a free-standing (100) film of 6 cation layers cut from polar orthorhombic (Pca21) ZrO2, polar axis c, 1×2 cell, bare, doped with 1 Hf for Zr per 51 Å² cell, dopants in the second cation layer | r2SCAN+rVV10 (remark: not checked against measurements; the doped film is only metastable) | mean doping-induced bond-vector change in cation layer 1 from the dopant-side face 0.01 angstrom | mean doping-induced bond-vector change in cation layer 2 from the dopant-side face 0.02 angstrom | mean doping-induced bond-vector change in cation layer 3 from the dopant-side face 0.01 angstrom | mean doping-induced bond-vector change in cation layer 4 from the dopant-side face 0.00 angstrom | mean doping-induced bond-vector change in cation layer 5 from the dopant-side face 0.00 angstrom | mean doping-induced bond-vector change in cation layer 6 from the dopant-side face 0.00 angstrom
bare monoclinic HfO2(-111), Al atom (bonded to 3 Cl, and to O of the surface) of intact adsorbed AlCl3, coverage 0.76 per nm² | PBEsol ΔSCF on r2SCAN+rVV10 geometries (remark: its lab check passed, but had no case like this; its calibration, in a metal, may not carry over) | BE(Al 2p3/2) relative to E_vac of the surface prior to adsorption (single-line experimental calibration) 79.70 eV
Nb4N3 (space group I4/mmm), Ta diffusion via vacancies, on Nb's site, paired with a vacancy of Nb | optB86b-vdW on r2SCAN geometries (remark: not checked against measurements) | solute–vacancy binding enthalpy at 0 K (positive when the pair is bound) 0.08 eV
amorphous LaAlO3, reaction La-O + CH3OH → La-OCH3 + H-O of one molecule with one La-O bond, at one 2.68 Å bond picked as typical, with the attacked La bonded to 6 O, and the leaving O to 1 Al and 3 La at angles of 92°, 100° and 141° to the bond | rev-vdW-DF2 on r2SCAN+rVV10 geometries (remark: not checked against measurements; a learned potential made the glass; other bonds change too; the search is unsure in glasses with a metal) | insertion energy of the intact molecule from the gas phase to a site beside the bond in the empty glass 2.04 eV
a-InGaZnO (In:Ga:Zn = 5:1:3), Zn atom (bonded to 4 O; 2.43 Å from the defect) at an O vacancy (charge +2; the missing O was bonded to 2 In and 2 Zn; nearest metals In at 2.1 Å, Zn at 2.4 Å, In at 2.6 Å, Zn at 2.8 Å and Zn at 2.8 Å) | r2SCAN (remark: not checked against measurements; a learned potential made the glass; includes a lasting rearrangement of the glass; without the cell's charged background, about 0.2 eV higher per unit of positive charge; with the core hole its sign may differ) | initial-state Zn 1s core-level binding energy shift relative to the Zn average in the defect-free film -0.16 eV | initial-state Zn 1s core-level binding energy shift relative to the same atom in the defect-free structure 0.10 eV
amorphous In-Ga-Zn oxide (In:Ga:Zn = 4:1:1), O atom (neighbours Ga at 2.01 Å (which has 6 O), In at 2.14 Å (5 O), In at 2.19 Å (6 O)), defect-free, quenched sample 5, rearranged to a lower form, 1 eV broadening, energy scale calibrated to ZnO's measured peak | LAK with a full core hole on r2SCAN geometries (remark: such values missed their lab check; a learned potential made the glass) | O K-edge NEXAFS peak position (5th of 5) 546.2 eV
single ruthenium adatom at an A-type step, with its square microfacet, on Au(111) | transition-state theory on PBEsol with r2SCAN+rVV10's prefactor (remark: the same calculation in r2SCAN+rVV10 missed its lab check on barriers; the adatom is metastable, as it's lower once it enters or rearranges the surface; the prefactor is assumed, and may be tenfold off; only a scale, as the barrier is under 3 kT) | step-down rate per path via exchange with a step-edge atom at 25 °C 2e+12 s⁻¹ | step-down rate per path via exchange with a step-edge atom at 100 °C 2.1e+12 s⁻¹ | step-down rate per path via exchange with a step-edge atom at 250 °C 2.1e+12 s⁻¹ | step-down rate per path via exchange with a step-edge atom at 400 °C 2.2e+12 s⁻¹
zincite (ZnO), nearest-neighbor Ag_Zn–Al_Zn pair, charge 0, C1 symmetry | HSE06 at r2SCAN's lattice | average Al–O bond length over 4 bonds to the defect Al 1.780 angstrom
Ir(211) surface step HCOOH(a) → CHOH(a) + O(a) (1.6 MeCp/nm² preadsorbed), 1.82 nm² cell | optB88-vdW//rev-vdW-DF2 (remark: the same calculation in rev-vdW-DF2 missed its lab check on clean surfaces' barriers) | ETS − EIS, with the adsorbed reactant as initial state 0.56 eV | reverse activation barrier from the separately adsorbed products 1.20 eV
Ge(001)-2×1 surface without adsorbates, band of the symmetric Si-Cl stretch of Cl bonded to Si (one mode per cell) at the reacting site after the step SiH2Cl2(g) → SiHCl2* + H* (at the two atoms of one dimer (bare Ge and bare Ge)), 2.6 nm² cell | r2SCAN+rVV10 (remark: the product may have lower forms) | average length of the stretching bonds 2.055 angstrom | axial component of the bond's Cartesian interatomic force constant 14.5 eV/Å²
Ag-doped Mo(110)/bilayer graphene coincidence interface, one solute atom per 1.12 nm², matched at 16:22 surface cells, rotated by 6.2°, graphene strained by -0.1% and -2.6% | r2SCAN+rVV10 (remark: the same calculation in r2SCAN missed its lab check; an idealized interface, with no sites tried inside the graphene) | Rice-Wang strengthening energy per solute atom (positive = strengthening, negative = embrittling), solute remaining on the Mo surface -0.48 eV | ΔW_sep (solute on the Mo fracture surface) -0.07 J m⁻²
Zn(C2H5)2_ads + WCl6_ads → Zn(C2H5)2Cl_ads + WCl5_ads over W(110) | rev-vdW-DF2 (remark: this method puts whole depositions too far uphill; a bond is so stretched that an adsorbate may be little more than its pieces) | ΔE_rxn (species adsorbed separately) -2.29 eV